Simulation summary

Calculations on BAlN₂ (P4̄m2, no. 115) with PBEsol yield a formation enthalpy of -1.09 eV per atom. With PBEsol, we obtain for Al₂ScN₃ (I4̄m2, no. 119) a formation enthalpy of -1.49 eV per atom. Calculations on ordered LaSb₀.₂₅P₀.₇₅ (Pm3̄m, no. 221) with PBEsol yield a formation enthalpy of -1.41 eV per atom. Calculations on Cu₂AgNi (P4/mmm, no. 123) with PET-OMat-S (machine-learned potential) yield a formation enthalpy of 0.13 eV per atom.